Within r2SCAN+U, GeMoO4 [I41md] is found to have a crystallographic density Dx of 6.16 g/cm3 and a signed distance to the hull of all other phases (positive above) of 32 meV atom⁻¹.
Ga2Ba3O6 [C2/c, monoclinic] was studied in r2SCAN, where its crystallographic density Dx equals 5.82 g/cm3, its signed distance to the hull of all other phases (positive above) equals 28 meV atom⁻¹ and its atomisation energy per atom equals 5.21 eV atom⁻¹.
Within rev-vdW-DF2, Ga2As2Te5 [P-3m1] is found to have a crystallographic density Dx of 6.29 g/cm3, a signed distance to the hull of all other phases (positive above) of 81 meV atom⁻¹ and a DOS(EF) of 0.50 per eV per atom.
Within r2SCAN, Zn4MgSe5 [P3m1, trigonal] is found to have a crystallographic density Dx of 4.82 g/cm3, a signed distance to the hull of all other phases (positive above) of 14 meV atom⁻¹ and an atomisation energy per atom of 2.99 eV atom⁻¹.
Within r2SCAN, barite-type KClO4 is found to have a crystallographic density Dx of 2.57 g/cm3, a signed distance to the hull of all other phases (positive above) of 48 meV atom⁻¹ and an atomisation energy per atom of 2.94 eV atom⁻¹. As measured, KClO4 (Pnma) has a density of 2.5298 g/cm³ (orthorhombic, 298 K).
HgAg2SiSe2S2 [C2, monoclinic] was studied in r2SCAN, where its crystallographic density Dx equals 5.80 g/cm3, its signed distance to the hull of all other phases (positive above) equals 37 meV atom⁻¹ and its atomisation energy per atom equals 3.09 eV atom⁻¹.
Within r2SCAN, Ni12Sc2P7 [P-6, hexagonal] is found to have a crystallographic density Dx of 6.82 g/cm3, a signed distance to the hull of all other phases (positive above) of -27 meV atom⁻¹, an atomisation energy per atom of 4.97 eV atom⁻¹ and a DOS(EF) of 0.52 per eV per atom.
LiRh2Zn3 [Cmmm] was studied in r2SCAN+rVV10, where its crystallographic density Dx equals 8.56 g/cm3, its signed distance to the hull of all other phases (positive above) equals 14 meV atom⁻¹, its atomisation energy per atom equals 3.49 eV atom⁻¹ and its DOS(EF) equals 0.25 per eV per atom.
Within r2SCAN, SnRbIO6 [P6_322, hexagonal] is found to have a crystallographic density Dx of 4.60 g/cm3, a signed distance to the hull of all other phases (positive above) of 38 meV atom⁻¹ and an atomisation energy per atom of 3.63 eV atom⁻¹.
InZnGeAs3 [Cm, monoclinic] was studied in r2SCAN, where its crystallographic density Dx equals 5.39 g/cm3, its signed distance to the hull of all other phases (positive above) equals 26 meV atom⁻¹, its atomisation energy per atom equals 2.97 eV atom⁻¹ and its DOS(EF) equals 0.00 per eV per atom.
Within r2SCAN, Zr8C3O2 [C2/m, monoclinic] is found to have a crystallographic density Dx of 6.61 g/cm3, a signed distance to the hull of all other phases (positive above) of 75 meV atom⁻¹, an atomisation energy per atom of 7.04 eV atom⁻¹ and a DOS(EF) of 0.50 per eV per atom.
Within r2SCAN+rVV10, ScLiO2 [I4_1/amd, tetragonal] is found to have a crystallographic density Dx of 3.47 g/cm3 and an atomisation energy per atom of 6.18 eV atom⁻¹.
Within r2SCAN+rVV10, Sn3Sb4 [R-3m, rhombohedral] is found to have a crystallographic density Dx of 6.87 g/cm3, a signed distance to the hull of all other phases (positive above) of 16 meV atom⁻¹, an atomisation energy per atom of 3.08 eV atom⁻¹ and a DOS(EF) of 0.35 per eV per atom.
SnZnSbP [Cc, monoclinic] was studied in r2SCAN+rVV10, where its crystallographic density Dx equals 5.31 g/cm3, its signed distance to the hull of all other phases (positive above) equals 24 meV atom⁻¹ and its atomisation energy per atom equals 3.02 eV atom⁻¹.
Within r2SCAN, LiCaSb [Pnma] is found to have a crystallographic density Dx of 3.80 g/cm3, a signed distance to the hull of all other phases (positive above) of -85 meV atom⁻¹ and an atomisation energy per atom of 3.18 eV atom⁻¹.
Within HSE06, WV7La8O32 [P1, triclinic] is found to have a crystallographic density Dx of 5.33 g/cm3 and a signed distance to the hull of all other phases (positive above) of 39 meV atom⁻¹.
PdMg4Sr [Cmcm, orthorhombic] was studied in r2SCAN, where its crystallographic density Dx equals 3.22 g/cm3, its signed distance to the hull of all other phases (positive above) equals 38 meV atom⁻¹, its atomisation energy per atom equals 2.41 eV atom⁻¹ and its DOS(EF) equals 0.56 per eV per atom.
Within r2SCAN, AlAuSc [P-62c, hexagonal] is found to have a crystallographic density Dx of 8.09 g/cm3, a signed distance to the hull of all other phases (positive above) of -94 meV atom⁻¹, an atomisation energy per atom of 4.51 eV atom⁻¹ and a DOS(EF) of 0.40 per eV per atom.
γ-Ca2GeO4 was studied in r2SCAN, where its crystallographic density Dx equals 3.56 g/cm3, its signed distance to the hull of all other phases (positive above) equals -34 meV atom⁻¹ and its atomisation energy per atom equals 5.55 eV atom⁻¹. When it is measured, the density is 3.53 g/cm³ (γ, olivine type).
KAu2Cd4 [P42/mnm] was studied in r2SCAN, where its crystallographic density Dx equals 8.91 g/cm3, its signed distance to the hull of all other phases (positive above) equals -29 meV atom⁻¹, its atomisation energy per atom equals 1.98 eV atom⁻¹ and its DOS(EF) equals 0.27 per eV per atom.
Within PBEsol, stannite SnZnCu2Se4 is found to have a crystallographic density Dx of 5.75 g/cm3, a signed distance to the hull of all other phases (positive above) of 16 meV atom⁻¹ and a DOS(EF) of 0.03 per eV per atom. Experimentally, SnZnCu2Se4 (I-42m) has a density of 5.675 g/cm³ (stannite, 300 K, X-ray).
Within r2SCAN, Ni7Zr2 [C2/m, monoclinic] is found to have a crystallographic density Dx of 8.66 g/cm3, a signed distance to the hull of all other phases (positive above) of -6 meV atom⁻¹, an atomisation energy per atom of 5.29 eV atom⁻¹ and a DOS(EF) of 0.79 per eV per atom.
Within r2SCAN+U, Cr2LiP5O16 [Pc, monoclinic] is found to have a crystallographic density Dx of 2.85 g/cm3 and a signed distance to the hull of all other phases (positive above) of 7 meV atom⁻¹.
Mn4BaO8 [I4/m, tetragonal] was studied in r2SCAN, where its crystallographic density Dx equals 5.68 g/cm3, its signed distance to the hull of all other phases (positive above) equals 61 meV atom⁻¹, its atomisation energy per atom equals 5.13 eV atom⁻¹ and its DOS(EF) equals 0.20 per eV per atom. Measurements on Mn4BaO8 (hollandite) find a density of 4.9 g/cm³.
Within r2SCAN, Ti3ZrN4 [R-3m, rhombohedral] is found to have a crystallographic density Dx of 5.96 g/cm3, a signed distance to the hull of all other phases (positive above) of 46 meV atom⁻¹, an atomisation energy per atom of 6.76 eV atom⁻¹ and a DOS(EF) of 0.40 per eV per atom.
AlCo2Si2 [P-3m1, trigonal] was studied in r2SCAN, where its crystallographic density Dx equals 5.55 g/cm3, its signed distance to the hull of all other phases (positive above) equals 31 meV atom⁻¹, its atomisation energy per atom equals 4.93 eV atom⁻¹ and its DOS(EF) equals 0.28 per eV per atom.
Within r2SCAN, Sc4TeSe3 [Pmmm, orthorhombic] is found to have a crystallographic density Dx of 5.21 g/cm3, a signed distance to the hull of all other phases (positive above) of 82 meV atom⁻¹, an atomisation energy per atom of 4.89 eV atom⁻¹ and a DOS(EF) of 0.61 per eV per atom.
Sn2MgAs2 [R-3m, rhombohedral] was studied in r2SCAN+rVV10, where its crystallographic density Dx equals 5.76 g/cm3, its signed distance to the hull of all other phases (positive above) equals 38 meV atom⁻¹, its atomisation energy per atom equals 3.26 eV atom⁻¹ and its DOS(EF) equals 0.22 per eV per atom.
Within r2SCAN, Zn3Ni2Zr [P6/mmm, hexagonal] is found to have a crystallographic density Dx of 8.00 g/cm3, a signed distance to the hull of all other phases (positive above) of -17 meV atom⁻¹, an atomisation energy per atom of 3.58 eV atom⁻¹ and a DOS(EF) of 0.73 per eV per atom.
Sc2Ti3Si4 [Pnma] was studied in r2SCAN, where its crystallographic density Dx equals 3.88 g/cm3, its signed distance to the hull of all other phases (positive above) equals 8 meV atom⁻¹, its atomisation energy per atom equals 5.39 eV atom⁻¹ and its DOS(EF) equals 0.75 per eV per atom.
Y3NiRh [P21/m] was studied in r2SCAN, where its crystallographic density Dx equals 6.17 g/cm3, its signed distance to the hull of all other phases (positive above) equals 35 meV atom⁻¹, its atomisation energy per atom equals 5.00 eV atom⁻¹ and its DOS(EF) equals 0.70 per eV per atom.
Within r2SCAN0, NiHf7O16 [P1] (no spin) is found to have a crystallographic density Dx of 9.73 g/cm3.